Calculated properties

Compound & Symmetry & System & Functional & Remark & Result \\
\hline
Ta$_4$W & No. 166 & -1.5% uniaxial deformation along [11$\bar{2}$0] & EAM (force field) & - & mean atomic volume 17.4 Å³ per atom \\
Al3GaS4Se2 & Cm & - & HSE06 & without LO-TO splitting & highest-frequency Γ mode without LO–TO splitting 494 cm^-1 \\
RbNbSe3 & Cmc21 & - & SOGGA11 & doubtful: it relaxed to a cell whose proportions differ from the given one's by over 8% & theoretical E$_g$ 0.36 eV \\
Cu$_2$Ga$_3$ & No. 164 & - & PBEsol & - & lowest ω$_{opt}$(Γ) (< 0 if imaginary) 88.81 cm^-1 \\